- trigonal YFe2Si3 (P-3m1): PBEsol formation energy from the elements -0.7 eV atom⁻¹
- triclinic V7SiO20 (P-1): r2SCANh calculated VBM–CBM gap 1.8 eV
- trigonal barium disilicate (P3121): HSE06 calculated direct gap E_g^dir 5.93 eV
- monoclinic VAl4 (C2/m): r2SCAN (remark: the magnetic order is undecided) net magnetization 0.0 μ_B/atom